| crystal | system | method | remark | solution energy (taking up monoclinic ZrO2 and giving off monoclinic HfO2) [eV per Zr] | doping-induced change in vacuum-level offset (absolute value) [eV] |
|---|---|---|---|---|---|
| a free-standing (101) film of 6 cation layers cut from tetragonal (P42/nmc) HfO2 | indexed on a 3.6 × 3.6 × 5.2 Å cell, bare, doped with 1 Zr for Hf per 45 Å² cell, dopants in the middle layers | PBEsol on r2SCAN+rVV10 geometries | not checked against measurements; the doped film is only metastable | -0.052 | 0.00 |